First-principles data

Task: estimate the HSE06 hybrid DFT result for oxygen interstitial close to the amorphous SiO2/amorphous InGaZnO4 interface (interface #2, 6.2 Å into a-InGaZnO4, bonds: In ×1, O ×1, Zn ×1 for charge +2 and Ga ×2, In ×1, Zn ×1 for charge -2) (remark: one site in one model; a metastable level; not converged with the cell's size; an unsure charge correction; this method missed its lab check).
Answer: +2/+1 CTL referenced to the VBM of amorphous InGaZnO4 1.53 eV, trap level (+2/+1) below E_C of a-InGaZnO4 1.09 eV, +2/+1 CTL referenced to the VBM of amorphous SiO2 2.71 eV and trap level (+2/+1) below E_C of a-SiO2 4.76 eV

Task: estimate the r2SCAN meta-GGA result for V_O + 2 H near the a-HfO2/a-InGaZnO4 interface (within non-crystalline InGaZnO4, 6.3 Å from interface no. 1) (remark: one site in one model; one charge is only metastable; the glass itself may hold the carrier; the passivant doesn't stay bonded at the defect; a nearby site is lower; a lower state of another sort isn't counted; includes a wider rearrangement of the stack; the same calculation in HSE06 missed its lab check).
Answer: +4/+2 CTL referenced to the VBM of amorphous InGaZnO4 1.67 eV

Task: estimate the HSE06 hybrid DFT result for interstitial H near the interface of amorphous Al2O3 on amorphous InGaZnO4 (2.1 Å into the amorphous InGaZnO4 from interface 1, bonded to 1 O at charge +1, bonded to 1 Zn at charge -1) (remark: one site in one model; one charge is only metastable; this method missed its lab check).
Answer: +1/0 CTL referenced to the VBM of amorphous InGaZnO4 6.09 eV, trap level (+1/0) below E_C of a-InGaZnO4 -3.47 eV, +1/0 CTL referenced to the VBM of amorphous Al2O3 5.68 eV, trap level (+1/0) below E_C of a-Al2O3 -0.24 eV, +1/-1 CTL referenced to the VBM of amorphous InGaZnO4 3.91 eV and trap level (+1/-1) below E_C of a-InGaZnO4 -1.28 eV